DFT results

Compound	Symmetry	Theory	Result
Ba5Cr5O14	P-3m1	hybrid DFT (HSE06)	volume per atom 14.1 Å^3/atom
orthorhombic Tb-Ru-Cu compound TbRuCu	Imma	DFT (r2SCAN)	E_f -0.32 eV/atom